{"compound": "Cs2NaFeClF5", "space_group": "I4mm", "method": "GGA-PBEsol", "maximum atom-resolved spin moment [μ_B]": 4.071}